First-principles data

diamond-cubic germanium (#227), Mn_Ge center, at the measured lattice, charge -1, spin 2, about Cs symmetry, nucleus: Ge with 4 Ge at 2.42 to 2.46 Å, 4.06 Å from the atom with the most spin, mean of 2 alike; hybrid DFT (HSE06) (remark: the isotropic part lacks core polarization); ⁷³Ge A-tensor principal component with the smallest absolute value: -2.58 MHz; ⁷³Ge principal hyperfine coupling constant of intermediate magnitude: -2.68 MHz; ⁷³Ge principal hyperfine coupling constant (largest in magnitude): -3.25 MHz